Ba3Se4I2 in C2/c was studied in r2SCAN+rVV10, where its density equals 5.05 g/cm³, its energy above competing phases equals -6 meV/atom and its cohesive energy equals 4.07 eV/atom.
Within r2SCAN, KOsO2(OH)2 in C2221 is found to have a formation energy of -1.3 eV/atom.
Within r2SCAN+rVV10, TcOCl2·2H2O in C2/m (remark: the magnetic order is undecided) is found to have a magnetic moment of 0.0 μB/atom.
vacancy-ordered double perovskite Rb2PtBr6 in Fm-3m was studied in PBE, where its magnetic moment equals 0.0 μB/atom.